WC gives intermetallic Mg2TiRh4In (P4/mmm) (remark: doubtful: it includes the strain energy of another functional's geometry) a formation enthalpy of -0.65 eV atom⁻¹.
RPA@r2SCAN predicts that intermetallic Ta2Sn (P6_3/mmc) (remark: doubtful: it includes the strain energy of another functional's geometry) has a formation enthalpy of 0.10 eV atom⁻¹.
SevenNet-l3i5 (machine-learned potential) predicts that LaYRu2Co2B4 (C222) has a formation enthalpy of -0.49 eV atom⁻¹.
r2SCAN gives TlAsS2 (R3m) a formation enthalpy of -0.23 eV atom⁻¹.
HSE06 predicts that CdIn2SiAs4 (I-42m) has a formation enthalpy of -0.28 eV atom⁻¹.
rev-vdW-DF2 predicts that Ru3CdSiGe (I4/mmm) (remark: doubtful: it includes the strain energy of another functional's geometry) has a formation enthalpy of -0.11 eV atom⁻¹.
PET-OMat-S (machine-learned potential) predicts that KSePS (Cc) has a formation enthalpy of -0.65 eV atom⁻¹.
rVV10 gives LiSbS (P2_1/m) a formation enthalpy of -0.83 eV atom⁻¹.
rMS-RPBEl gives TaAsO5 (P4/n) a formation enthalpy of -1.82 eV atom⁻¹.
PET-OMat-S (machine-learned potential) gives Sr4Ir4AlCdSi2 (I4mm) a formation enthalpy of -0.56 eV atom⁻¹.
LDA predicts that ordered SrBr1.5Cl0.5 (P-4m2) has a formation enthalpy of -2.53 eV atom⁻¹.
r2SCAN predicts that Co3Ag2Cu3 (P3m1) has a formation enthalpy of 0.19 eV atom⁻¹.